Simulation summary

r2SCAN run on rhombohedral ScAl₃O₆ (space group R3) finished: ρ_calc = 4.01 g/cc, E_hull (compound itself excluded from the hull) = 56 meV atom⁻¹, energy of cohesion = 6.57 eV/atom
r2SCAN run on orthorhombic CaDySi₂ (space group Pmmn) finished: ρ_calc = 4.78 g/cc, E_hull (compound itself excluded from the hull) = 6 meV atom⁻¹, density of states at the Fermi level = 0.37 per eV per atom